First-principles data

Within MACE-MPA-0 (machine-learned potential), tetragonal ordered CsSn0.5Ge0.5Br3 (#83) is found to have a frequency of the lowest Γ-point optical mode (negative values denote imaginary frequencies) of -109.7 cm-1.
Within LAK, ZrNbSi4 (Amm2) is found to have an electronic density of states near the Fermi level (within about 0.2 eV) of 0.389 states/eV per atom.